Computed values

Task: estimate the rVV10 result for AsSeF in P2_1, no. 4.
Answer: hole mass (harmonic mean over directions) 0.778 m_e, shear modulus (Hill average) 13.06 GPa, Young's modulus (Hill average) 32.36 GPa and Poisson's ratio (Hill average) 0.239

Q: What does HSE06 give for Sr2S3 in P-1 (remark: doubtful)?
A: The hole mass (harmonic mean over directions) is 1.023 m_e.

Task: estimate the PBEsol result for MgCd2Se3 in P3m1.
Answer: hole mass (harmonic mean over directions) 0.245 m_e

Task: estimate the rev-vdW-DF2 result for GeH3Cl (chlorogermane) in Cmc2_1, no. 36 (under 3 GPa pressure) (remark: doubtful).
Answer: hole mass (harmonic mean over directions) 1.009 m_e

Q: What does PBEsol give for Al4ZrGeO10 in Amm2, no. 38?
A: The hole mass (harmonic mean over directions) is 1.280 m_e.

Task: estimate the revTPSS result for Al5InSb2As4 in P3m1, no. 156.
Answer: hole mass (harmonic mean over directions) 0.209 m_e and median energy of the optical transitions 3.980 eV

Task: estimate the r²SCAN result for Sr2Pd2TeSeO12 in C2, no. 5.
Answer: hole mass (harmonic mean over directions) 3.385 m_e

Task: estimate the HSE06 result for Cs4RbCuSb2 in R-3m, no. 166 (under uniaxial strain of -1% in the [1-100] direction) (remark: doubtful).
Answer: hole mass (harmonic mean over directions) 0.947 m_e

Task: estimate the PBEsol result for CuAuAl2Se4 in I-4, no. 82 (under 2 GPa pressure).
Answer: hole mass (harmonic mean over directions) 0.299 m_e

Q: What does r²SCAN give for Cs2LiIrO6 in Fm-3m, no. 225 (remark: doubtful)?
A: The hole mass (harmonic mean over directions) is 5.419 m_e.

Task: estimate the r²SCAN result for CsYCdCl6 in P312 (on the lattice of CsScCdCl6) (remark: doubtful).
Answer: hole mass (harmonic mean over directions) 4.336 m_e

Task: estimate the r²SCAN result for SrO (strontium oxide) in Pm-3m, no. 221 (under 20 GPa pressure).
Answer: hole mass (harmonic mean over directions) 0.792 m_e